Simulation summary

[transition-state theory on rev-vdW-DF2//r2SCAN+rVV10] α-cristobalite SiO₂(101) with 4.9 Q3 silanols (single Si-OH) per nm², reaction O-Ni(acac)* + N2H4 → O-Ni(NHNH2)* + Hacac (co-reactant's ligand exchange; following O-H* + Ni(acac)2 → O-Ni(acac)* + Hacac; the grafted Ni is bonded to one O and one OH of the surface), 1.63 nm² cell (remark: r2SCAN+rVV10 missed its lab check on barriers; a spin crossing wasn't calculated; the products lie above the transition state; this method's largest rise lies between other states): log₁₀ of the first-order rate constant for reaction from the adsorbed state, in s⁻¹, at 100 °C = 0.3, log₁₀ of the first-order rate constant for reaction from the adsorbed state, in s⁻¹, at 200 °C = 3.1, log₁₀ of the first-order rate constant for reaction from the adsorbed state, in s⁻¹, at 300 °C = 4.9, log₁₀ of the first-order rate constant for reaction from the adsorbed state, in s⁻¹, at 400 °C = 6.2